We ran r²SCAN on the TiSi/CdTe (001) metal-semiconductor junction and found that its interface energy E_int is 0.76 J m⁻².
We ran r²SCAN+rVV10 on the Hf (0001)/TiB (101) interface and found that its work of separation (WoS) is 4.74 J m⁻², its W_adh (upper limit 2 × metal surface energy) is 4.33 J m⁻², its angle of contact is 0 deg and its interface spacing is 1.43 Å.
We ran r²SCAN on C54-TiSi2(311)/Si(111) interface with W substituted for Ti (sheet concentration of 0.43×10¹⁴ atoms/cm²) (remark: a nearly equal site gives another shift; the contact is strongly strained; an idealized interface; this method failed its lab check) and found that its difference in dopant formation energy, interface minus bulk C54-TiSi2 is 0.15 eV.
We ran dielectric-dependent PBE0 on a-Al0.8Sn0.2O1.6 in contact with 4H-SiC (remark: a learned potential made the glass) and found that its computed band gap of the dielectric is 5.485 eV.
When interfacial As_Si in the abrupt model of SiO2 on Si(111) (sheet concentration of 1.95×10¹⁴ atoms/cm²) is calculated with HSE06 (remark: includes band bending; an idealized interface; this method failed its lab check), the electron potential energy step due to the dopant, SiO2 side minus Si side is -0.79 eV.
When Ti2Pd on AlGaAs2(110) is calculated with r²SCAN with HSE06 band edges (remark: this method failed its lab check), the electron injection barrier is 0.79 eV and the hole injection barrier is 0.95 eV.
We ran r²SCAN on the NbB/AlGaN2 (000-1) metal-semiconductor junction and found that its interface energy E_int is 1.50 J m⁻².
When V2AlC (0001) deposited on BAs (110) is calculated with r²SCAN+rVV10 (remark: this method failed a lab check: work of separation), the work of interfacial separation is 3.59 J m⁻².
When amorphous Ca0.9Ti0.1O1.1 on 4H-SiC is calculated with dielectric-dependent PBE0 (remark: a learned potential made the glass), the computed band gap of the dielectric is 5.140 eV.
When the TiB2/AlGaN2 (000-1) metal-semiconductor junction is calculated with r²SCAN with HSE06 band edges (remark: this method failed its lab check), the electron injection barrier is 1.01 eV and the hole injection barrier is 3.17 eV.
We ran r²SCAN with HSE06 band edges on the VGe2/InAlAs2 (110) metal-semiconductor junction (remark: this method failed its lab check) and found that its electron injection barrier is 0.62 eV and its hole injection barrier is 0.74 eV.
We ran r²SCAN+rVV10 on Re(0001) on YVO4(100) (zircon structure) (remark: this method failed a lab check: a work of adhesion's change between two substrates) and found that its work of separation (WoS) is 1.00 J m⁻², its W_adh (upper limit 2 × metal surface energy) is 1.00 J m⁻² and its angle of contact is 133 deg.
We ran r²SCAN on the Er5Si3/Si (001) metal-semiconductor junction, with Mo segregated at the interface and found that its interface energy E_int is 0.72 J m⁻².
When the Sc/InAlP2 (001) metal-semiconductor junction is calculated with r²SCAN with HSE06 band edges (remark: this method failed a lab check: a barrier's change between two contacts on one III–V crystal; this method failed a lab check: a barrier's change between two nitrides or other such compounds on Si or Ge), the electron injection barrier is 0.63 eV and the hole injection barrier is 1.60 eV.
We ran r²SCAN on Sr5Si3 on Si(001), with segregated Sb and found that its interface energy E_int is -0.13 J m⁻².
When the IrGe/GaAs (001) metal-semiconductor junction is calculated with r²SCAN with HSE06 band edges (remark: this method failed a lab check: a barrier's change between two contacts on one III–V crystal; this method failed a lab check: a barrier's change between two nitrides or other such compounds on Si or Ge), the electron injection barrier is 0.75 eV and the hole injection barrier is 0.48 eV.
We ran r²SCAN+rVV10 with HSE06 band edges on IrO2 (100) on SrTiO3 (110) (remark: this method failed a lab check: a barrier's change between two metals on one substrate) and found that its electron injection barrier is 1.01 eV and its hole injection barrier is 2.33 eV.
When YGe3 (010) deposited on CaHI (001) is calculated with r²SCAN+rVV10, the shortest film–substrate distance is 3.22 Å and the potential step due to the interface dipole is -0.16 eV.
When the AuPb2/SiGe (001) metal-semiconductor junction is calculated with r²SCAN, the interface energy E_int is 0.62 J m⁻².
We ran r²SCAN on the Er3Si5/Si (110) metal-semiconductor junction, with Sn segregated at the interface and found that its interface energy E_int is 0.59 J m⁻².
When C in place of Si at the interface of SiO2 on Si(001), abrupt model (1.69×10¹⁴ per cm²) is calculated with r²SCAN (remark: energies inside the oxide are probably several eV too high; an idealized interface; this method failed its lab check), the energy of an interstitial in bulk SiO2 relative to the main interface site is 3.70 eV and the dopant energy on the O sublattice deep inside SiO2, relative to the primary interface site is 3.56 eV.
We ran r²SCAN with HSE06 band edges on TiB2 on ZnO(0001) (remark: this method failed its lab check) and found that its electron injection barrier is -0.75 eV and its hole injection barrier is 3.25 eV.
When a KBiS2 (11-20)/MgTe (10-10) junction is calculated with r²SCAN+rVV10 with HSE06 band edges, the VBM of KBiS2 relative to MgTe is -0.28 eV.
When P-4m2 AlGaAs2(100) [zincblende (110)] on I-42d CuInSe2(110) is calculated with r²SCAN+rVV10 (remark: not checked against measurements), the VBM of AlGaAs2 relative to CuInSe2 is -0.28 eV and the CBM of AlGaAs2 relative to CuInSe2 is 1.07 eV.
We ran r²SCAN+rVV10 on BaF2 (111) deposited on Cu (111) (remark: this method missed its lab check) and found that its static relative permittivity of the film normal to the interface is 7.40.
We ran r²SCAN+rVV10 on an AlSb (110)/AgInSe2 (110) junction, fit 2 (remark: not checked against measurements) and found that its VBM of AlSb relative to AgInSe2 is 0.72 eV and its CBM of AlSb relative to AgInSe2 is 1.63 eV.
We ran r²SCAN on a-Mg0.6Si0.4O1.02N0.25 in contact with SiGe (remark: a learned potential made the glass; this method failed its lab check) and found that its density of the dielectric is 2.769 g/cm³ and its high-frequency dielectric constant of the insulator is 2.806.
We ran r²SCAN with HSE06 band edges on the Sr5Si3/diamond (001) metal-semiconductor junction (remark: this method failed its lab check) and found that its electron injection barrier is 4.04 eV and its hole injection barrier is 1.25 eV.
We ran HSE06 with r²SCAN's spin-orbit shift on MoSTe on MoTe2 and found that its computed band gap Eg of MoTe2 is 1.367 eV and its computed band gap Eg of MoSTe is 1.490 eV.
When the ScSi/ZnS (110) metal-semiconductor junction is calculated with r²SCAN with HSE06 band edges (remark: this method failed a lab check: a barrier's change between two contacts on one III–V crystal; this method failed a lab check: a barrier's change between two nitrides or other such compounds on Si or Ge), the electron injection barrier is 0.79 eV and the hole injection barrier is 2.57 eV.
When Pmn21 Cu2CdSiS4(010) on Pmn21 Cu2MgSiS4(010) is calculated with r²SCAN+rVV10, the work of interfacial separation is 0.80 J m⁻², the shortest film–substrate distance is 2.30 Å and the potential step due to the interface dipole is -0.02 eV.
When Pm-3m HfIr3(110) on Pnma SrGd2O4(001) is calculated with r²SCAN+rVV10, the shortest film–substrate distance is 1.99 Å and the potential step due to the interface dipole is 1.63 eV.